Calculated properties

## hexagonal Ga3NSe3 [P-62m], at 1.5 GPa
PBE+D3(BJ) results
remark: doubtful
effective mass of electrons: 0.22 mₑ

## SnSSe, sheet, +2.4% uniaxial strain along a shortest lattice vector, other dimensions held
GLLB-SC results
effective mass of electrons: 0.37 mₑ